DFT results

| compound | theory | remark | electronic energy of reaction [eV] | ΔG at 200 °C with each gas at 1 bar [eV] | ΔG at 300 °C with each gas at 1 bar [eV] | ΔG at 400 °C with each gas at 1 bar [eV] |
|---|---|---|---|---|---|---|
| reaction RuCp2(g) + 2 HCHO(g) → Ru(s) + 5 C2H2(g) + 2 CO(g) + 2 H2(g) | optB88-vdW//rev-vdW-DF2 | this method missed its lab check, putting depositions too far uphill | 10.91 | 5.55 | 4.59 | 3.63 |